Calculated properties

| Compound | Symmetry | Case | Method | Distance from the I atom to its nearest neighbour, Zn (charge +1) [Å] | Displacement of the I atom from the lattice site (charge +1) [Å] | Distance from the I atom to its nearest neighbour, Zn (charge -1) [Å] | Displacement of the I atom from the lattice site (charge -1) [Å] |
|---|---|---|---|---|---|---|---|
| ordered ZnSe₀.₂₅S₀.₇₅ | #215 | I_Se, ordered alloy | DD-RSH-CAM | 2.70 | 0.00 | 2.67 | 0.18 |